Q: What does MACE-MPA-0 (machine-learned potential) give for orthorhombic ordered InP₀.₇₅As₀.₂₅ [#38] (+2% uniaxial strain along [001], other dimensions held)?
A: The strain energy per atom is 2.897 meV per atom and the σ_uniaxial (tensile > 0) is 1.683 GPa.

Q: What does DFT (r2SCAN) give for B2 RhFe [#221] (remark: doubtful: it includes the strain energy of another functional's geometry)?
A: The ΔH_f is -0.24 eV per atom.

Task: estimate the DFT (r2SCAN) result for B-Ta2O5 [C2/c].
Answer: d_min(Ta–first shell) 1.843 Å and maximum first-shell Ta–neighbour separation r_max 2.154 Å

Task: estimate the PET-MAD-S 1.6+D3(BJ) (machine-learned potential) result for monoclinic Cd₂ZnCl₆ [#12] (+1.6% biaxial strain in the (010) plane, other dimensions held).
Answer: strain energy per atom 2.031 meV per atom and ⟨σ_∥⟩ (tension positive) 0.823 GPa

Q: What does DFT (PBE) give for orthorhombic La₂IrSn₄ [#38] (+2% biaxial strain in the (010) plane)?
A: The V/N is 27.9 Å3/atom.

Q: What does DFT (PBEsol) give for La2PbHfO6 [R-3] (at 3 GPa)?
A: The computed band gap is 2.12 eV.

Q: What does DFT (PBE) give for rhombohedral ordered In₀.₂Al₀.₈P [#160] (-3% uniaxial strain along [0001])?
A: The wavenumber of the lowest-lying optical phonon at the Brillouin zone centre (negative if imaginary) is 51.53 cm^-1.

Task: estimate the PW91 result for ZrGeSi2O8 [C2] (-1.5% biaxial strain in the (100) plane) (remark: doubtful).
Answer: harmonic average of the effective mass of holes over crystal directions 3.140 m_0

Task: estimate the DFT (PBEsol) result for Li3NbO8 [I-42m] (remark: doubtful).
Answer: unit cell dimension c 8.017 Å

Q: What does DFT (r2SCAN) give for cubic barium titanium oxide [#221]?
A: The B_0 is 183 GPa.
When it is measured, the bulk modulus is 200 GPa (cubic perovskite).

Task: estimate the r2SCAN+rVV10 result for monoclinic ZrSnS₄ [#10] (remark: doubtful: it includes the strain energy of another functional's geometry).
Answer: ΔH_f -1.15 eV per atom

Task: estimate the SevenNet-l3i5 (machine-learned potential) result for monoclinic CoPtNi₂Si₄ [#6] (-1% biaxial strain in the (001) plane).
Answer: V/N 12.7 Å3/atom

Task: estimate the DFT (PBE) result for orthorhombic PtPdSi₂ [#31] (-2% biaxial strain in the (001) plane).
Answer: V/N 15.0 Å3/atom

Q: What does HSE06@PBE give for K5AgS3 [P-62m] (-3% biaxial strain in the (0001) plane)?
A: The computed band gap is 2.17 eV.

Task: estimate the DFT (LDA) result for trigonal CrTi₄NbN₆ [#164].
Answer: net magnetization 0.16 μB per atom

Q: What does DFT (PBE) give for Ni4AgCuSn2 [R-3m]?
A: The near-Fermi-level density of states (DOS, window half-width ≈ 0.2 eV) is 0.586 states/eV per atom.

Q: What does TPSS give for trigonal TiTaAl₂ [#156] (remark: doubtful: the average over energy may be far from the value at the Fermi level itself, and can even change the other way)?
A: The near-Fermi-level density of states (DOS, window half-width ≈ 0.4 eV) is 0.828 states/eV per atom.

Q: What does LAK give for tetragonal PtPd₂NiGe₂ [#115]?
A: The ΔH_f is -0.43 eV per atom.

Task: estimate the DFT (LDA) result for rhombohedral LiAu₃O₂ [#166].
Answer: V/N 15.1 Å3/atom

Q: What does PBE+U give for GdCoGa4 [Cmcm]?
A: The net magnetization is 0.00 μB per atom.

Q: What does PET-OMat-S (machine-learned potential) give for hexagonal FeNiSn₂ [#191]?
A: The B_0 is 97 GPa.

Q: What does optB88-vdW give for trigonal GaAl₂PAs₂ [#156] (+2.25% biaxial strain in the (0001) plane)?
A: The computed minimum vertical band gap is 0.667 eV.

Q: What does DFT (LDA) give for monoclinic HfNbO₄ [#7] (on the lattice of HfVO4)?
A: The near-Fermi-level density of states (DOS, window half-width ≈ 0.4 eV) is 0.393 states/eV per atom.

Q: What does SCAN give for monoclinic NbMoGe₂Si₂ [#6] (+1.5% biaxial strain in the (001) plane)?
A: The near-Fermi-level density of states (DOS, window half-width ≈ 0.4 eV) is 0.336 states/eV per atom.